First-principles data

| Formula | Space group | Case | Theory | Result |
|---|---|---|---|---|
| orthorhombic CdPbPo2 | P212121 | - | r2SCAN+rVV10 | shear modulus 13.7 GPa; Young's modulus 35.2 GPa |
| orthorhombic SrMgCu | Pnma | - | PBE | shear modulus 15 GPa; Young's modulus 39 GPa |
| Cs4HgSb2 | R-3m | - | r2SCAN+rVV10 | energy of formation -0.59 eV/atom |
| orthorhombic Na2H(BH4) | Pmc21 | - | r2SCAN | volume 11.5 Å³/atom |
| Sr4Fe2O7 | C2/m | - | r2SCAN | energy of formation -2.56 eV/atom |
| tetragonal La5Ir2Sn | I4/mcm | - | PBE | energy of formation -0.69 eV/atom |
| monoclinic NiC4N3 | C2/m | no spin | r2SCAN+rVV10 | density 2.46 g/cm³; cohesive energy 5.79 eV/atom |
| tetragonal FeNiBe2 | I4/mmm | - | r2SCAN | volume 9.2 Å³/atom |
| tetragonal La2YbO4I | P4/mmm | - | r2SCAN | volume 19.6 Å³/atom |
| orthorhombic Tl2Hg3Ge2Te8 | P222 | - | r2SCAN+rVV10 | shear modulus 12 GPa; Young's modulus 32 GPa |
| Mn2NH | P4/mmm | - | r2SCAN | energy of formation -0.36 eV/atom |
| orthorhombic CsGeBr2Cl | Pmn21 | - | r2SCAN+rVV10 | theoretical band gap 1.42 eV |